| compound | symmetry | case | method | remark | result |
|---|---|---|---|---|---|
| Zr5Te2Se2 | C2/m | +1% biaxial strain in the (100) plane | PBE | - | electronic DOS in a window of about ±0.2 eV centered on the Fermi energy 0.623 states/eV per atom; strain energy 1.561 meV/atom; average in-plane stress (σxx + σyy)/2 (tensile > 0) 1.009 GPa |
| BAlSb2 | R3m | +1% biaxial strain in the (0001) plane | r2SCAN | doubtful: the average over energy may be far from the value at the Fermi level itself, and can even change the other way | electronic DOS in a window of about ±0.2 eV centered on the Fermi energy 0.017 states/eV per atom |